DFT results

Si-site Hf near the boundary between SiO2 and polar-face 4H-SiC, 2.5 Å into the amorphous SiO2 from interface 2, the C face, (000-1), of 4H-SiC against SiO2, at a site bonded to 1 C + 3 O by HISS (remark: one site in one model; shallow levels aren't counted; includes a wider rearrangement of the stack; its rebonding leaves an atom further out short of a bond) => lowest-formation-energy charge state with the Fermi level at the valence band edge of 4H-SiC 2 e, stable charge state for EF at the 4H-SiC conduction band minimum -2 e
otherwise H-covered Si(001) (2 × 1), top layer Ge, band of the antisymmetric Si-H stretch of SiH2 bonded to two Ge (one mode per cell) at the reacting site before the step SiH2* → Si* + H2(g) (bridging the two atoms of one dimer (Ge and Ge)), 2.4 nm² supercell by PBEsol => wave number (harmonic) 2152 1/cm